Task: estimate the r2SCAN+rVV10 result for a free-standing (100) film of 6 cation layers cut from polar orthorhombic (Pca21) Hf0.5Zr0.5O2 (polar axis c, Hf and Zr in alternate planes, 1×2 cell, bare, doped with 1 Ce for Hf per 51 Å² cell, dopants in the second cation layer at the face with the lower vacuum level before doping) (remark: not checked against measurements).
Answer: layer-resolved mean bond-vector change on doping, cation layer 1 from the higher-E<sub>vac</sub> face of the pristine film 0.00 angstrom, layer-resolved mean bond-vector change on doping, cation layer 2 from the higher-E<sub>vac</sub> face of the pristine film 0.01 angstrom, layer-resolved mean bond-vector change on doping, cation layer 3 from the higher-E<sub>vac</sub> face of the pristine film 0.02 angstrom, layer-resolved mean bond-vector change on doping, cation layer 4 from the higher-E<sub>vac</sub> face of the pristine film 0.04 angstrom, layer-resolved mean bond-vector change on doping, cation layer 5 from the higher-E<sub>vac</sub> face of the pristine film 0.10 angstrom and layer-resolved mean bond-vector change on doping, cation layer 6 from the higher-E<sub>vac</sub> face of the pristine film 0.08 angstrom

Q: What does DFT-PBEsol give for the band of the symmetric N-H stretch of weakly hydrogen-bonded NH2 bonded to Al (2 modes per cell) at the reacting site before the step N-H* + N-Hf(NH2)3* → (N)2Hf(NH2)2* + NH3 (earlier: HfCl4 binds at N-H and loses Cl as HCl, then NH3 replaces the grafted group's Cl with NH2, releasing HCl (three times)) on saturated AlN(10-10) with one Al–NH<sub>2</sub> bond per topmost Al and one N–H bond per topmost N (0.9 nm² cell) (remark: not checked against measurements; another conformer than in r2SCAN+rVV10)?
A: The IR intensity per cell with the field normal to the surface is 14 km/mol.